Computed values

Compound  Symmetry  System  Theory  Principal ¹³C hyperfine value (smallest in size) [MHz]  Principal ¹³C hyperfine value (middle in size) [MHz]  Principal ¹³C hyperfine value (largest in size) [MHz]  Core-polarization part of the isotropic ¹³C hyperfine coupling [MHz]
4H-silicon carbide  P63mc  titanium interstitial (Ti_i), 4H polytype, charge +1, spin 3/2, about C3v symmetry, nucleus: C with 4 Si at 1.79 to 1.89 Å, 4.0 Å from the atom with the most spin, mean of 3 alike  DFT-HSE06  3.22  3.33  4.94  -0.26